First-principles data

1. H₂F₃⁻-induced splitting of the Si–N bond of the water-solvated silicon nitride cluster Si(NHSiH₃)F₂-NHSiH₃, 1 M etchant, 3 more waters treated explicitly, associative channel: r2SCAN-D4/SMD//B3LYP-D4 (remark: this method missed its lab check; in ωB97M-V/SMD it lies below a neighboring minimum, so is no barrier from that side) free energy of TS4 (2 hydrogen transfers) relative to the isolated reactants at 25 °C -45.6 kJ/mol
2. α-cristobalite SiO₂(101) slab bearing 4.9 single silanols (≡Si-OH) per square nanometer of surface, band of the bend of OH bonded to Ta (mixed with the torsion of OH bonded to Ta; Ta-O stretch of OH bonded to Ta; the highest in wavenumber of 3 such; one mode per cell) at the reacting site before the step Ta-O-H* + HfCl4 → Ta-O-HfCl3* + HCl (earlier: TaCl5 binds at O-H and loses Cl as HCl, then H2O replaces the grafted group's Cl with OH, releasing HCl (four times)), supercell cross-section 1.6 nm²: r2SCAN+rVV10 (remark: such values missed their lab check in r2SCAN+rVV10) band position (harmonic approximation) 807 1/cm
3. the product complex of the gas-phase protolysis RuO(OH)2F2 + H2O → RuO(OH)3F + HF, singlet: PBE0-D3(BJ)//ωB97X-D3(BJ) (remark: not checked against measurements) enthalpy relative to the separated reactants at 298 K -55.5 kJ/mol
4. the aqueous reaction HF + Si(OH)3(SiF3) → SiHF3 + SiF(OH)3, undissociated molecules at 1 mol/L in pure water, no explicit solvent: PBE0-D3(BJ)/SMD//B3LYP-D4 (remark: checked against only a few measurements; the continuum hydrates HF too weakly) ΔG of reaction (25 °C) -153.5 kJ/mol
5. [Sc(SO₄)₂(H₂O)₄]⁻ anion in water, pentagonal bipyramidal, singlet, ligand bound by 3 sulfuryl O; ligand, in any protonation state: sulfate: ωB97M-V/SMD//B3LYP-D4 with no outer waters HOMO energy -10.059 eV, lowest unoccupied molecular orbital (LUMO) energy (state may be diffuse) 0.528 eV, continuum-model energy of solvation -484.6 kJ/mol, dipole moment about the center of mass 24.58 D
6. C (space group Fd-3m), Mn on C's site, net spin 2 μB at charge +1 and 1 μB at charge 0: DD-r2SCAN (remark: such values missed their lab check) vertical emission energy for radiative capture of an electron by the defect in charge state +1 3.90 eV, vertical optical ionization energy, electron to the conduction band, initial charge state 0 4.02 eV, vertical emission energy for recombination of a valence band hole with the defect in charge state 0 1.57 eV, vertical photoionisation energy for hole release from charge state +1 1.69 eV
7. amorphous In-Ga-Zn oxide (In:Ga:Zn = 1:4:1), Ga atom (bonded to 5 O; 3.33 Å from the defect) at an O vacancy holding two H (charge 0; as two H on metals; the missing O was bonded to 3 Ga and 1 Zn; nearest metals Ga at 1.7 Å, Ga at 2.0 Å, Ga at 2.4 Å, Zn at 2.7 Å and Ga at 3.5 Å): r²SCAN (remark: not checked against measurements; a learned potential made the glass; with the core hole its sign may differ) Ga 1s BE shift (initial state only) vs. mean Ga BE of the defect-free film -0.30 eV, initial-state ΔBE(Ga 1s) vs. the same atom without the defect -0.14 eV
8. indium gallium oxide (amorphous, 1 In per 2 Ga), O atom (bonded to 1 In and 2 Ga; 3.09 Å from the defect) at interstitial H (charge -1; as H on metal; nearest metals Ga at 1.5 Å, Ga at 2.8 Å, Ga at 3.0 Å, Ga at 3.3 Å and In at 3.4 Å): HSE06 on r2SCAN geometries (remark: such values missed their lab check; a learned potential made the glass; usually not the lowest form at this charge) ¹⁷O NMR quadrupolar coupling parameter C_Q 4.96 MHz
9. the reaction HCO* → CH* + O* on Ni-terminated δ-Ni2Si(100) (axes b < a < c) precovered with 15.3 Si per nm², 1.05 nm² cell: harmonic transition-state theory on optB88-vdW//rev-vdW-DF2 (remark: the same calculation in rev-vdW-DF2 missed its lab check on clean surfaces' barriers) log10 of the forward rate constant in s⁻¹ at 200 °C 7.1, log10 of the forward rate constant in s⁻¹ at 300 °C 8.2, log10 of the forward rate constant in s⁻¹ at 400 °C 9.0, log10 of the reverse rate coefficient in s⁻¹ per surface site at 300 °C, for unit coverages of the reacting species -9.6
10. indium gallium oxide (amorphous, 1 In per 5 Ga), In atom (with a share of the trapped electrons; neighbours O at 2.15, 2.17 and 2.23 Å; nearest metal In at 2.86 Å; 3.82 Å from the defect) at interstitial H (charge -1; as a hydroxyl; nearest metals Ga at 2.5 Å, Ga at 2.6 Å, Ga at 2.8 Å, Ga at 3.0 Å and Ga at 3.2 Å): HSE06 on r2SCAN geometries (remark: such values missed their lab check, which had only other elements; a learned potential made the glass; metals trap two of the electrons, and in HSE06 such forms are almost never as stable as charge +1; includes a lasting rearrangement of the glass) indium-115 quadrupolar coupling C_Q -308 MHz, electric-field-gradient (EFG) asymmetry η 0.82
11. Sc(N(CH3)2)3 adsorbed on Al/Sc-terminated Al3Sc(111) precovered with 3.4 CH3CH(CH2)CH3 per nm², cell cross-section 2.03 nm^2: RPBE//rev-vdW-DF2 (remark: the same calculation in rev-vdW-DF2 missed its lab check on clean surfaces; it binds differently on the clean surface) weakening of adsorption relative to the clean surface (positive if weaker) 1.05 eV
12. diffusion of the Si self-interstitial along the coincidence interface of C54 TiSi2(001) with Ti-terminated TiN(111), 7:19 surface cell match, 4.2° rotation, TiN strained by -3.1% and -3.6%, a < b < c setting: r²SCAN (remark: this method missed its lab check; an idealized interface; the host has moments that may be an artifact; not relaxed in its magnetic state; the interface was relaxed in a higher electronic state) defect formation energy at the boundary minus that of the same defect in bulk TiSi₂ -2.37 eV
13. near-interface Si dangling bond with two O and one Si back-bonds at SiO₂ on Si(111), 1.4 Å into the amorphous SiO2 from interface 1, total charge 0, reaction: Si• + HCl → Si-Cl + H: r2SCAN+rVV10 (remark: one path at one site in one model; the released atom ends up bonded, not free; the start was held apart, and is no minimum; more than one step, with one saddle converged; the path dips below its start; not checked against measurements) E_a,fwd 0.15 eV
14. In dangling bond with two P and one O back bonds near the interface between Al₂O₃ and In-terminated InP(001), 0.4 Å into the InP from interface 2, the lower cation-terminated (001) face of InP against Al2O3, total charge +1, reaction: In-H → bare In + H in a nearby bond: r²SCAN (remark: one path at one site in one model; the bonds that change differ from those named; the products have a lower arrangement; not checked against measurements) E_final (ref. neutral passivated site + h⁺ at the InP VBM) 0.04 eV
15. clean Pt(111) surface, O atom (bonded to H, and to 2 Pt of the surface) of intact adsorbed OH, areal coverage of 0.94 per square nanometer: r2SCAN ΔSCF on r2SCAN+rVV10 geometries (remark: not checked against measurements) shift in O 1s core ionisation energy (binding energy plus adsorbate-free surface work function) relative to oxygen attached to 2 H in H₂O gas -3.71 eV, initial-state O 1s binding energy shift (vs. O bound to 2 H in gaseous H₂O, work function of the adsorbate-free surface added) 2.09 eV, final-state (FS) term of the O 1s CLS (ref. O bound to 2 H in H₂O gas, adsorbate-free surface WF added) -5.80 eV
16. individual Au atom on the (100) surface of Al: transition-state theory on RPBE with r2SCAN+rVV10's prefactor (remark: the same calculation in r2SCAN+rVV10 missed its lab check on barriers; the prefactor is assumed, and may be tenfold off) site-exchange rate per path with a top-layer atom, 25 °C 240000 s⁻¹, site-exchange rate per path with a top-layer atom, 100 °C 6.4e+06 s⁻¹, site-exchange rate per path with a top-layer atom, 250 °C 2.7e+08 s⁻¹, site-exchange rate per path with a top-layer atom, 400 °C 2.2e+09 s⁻¹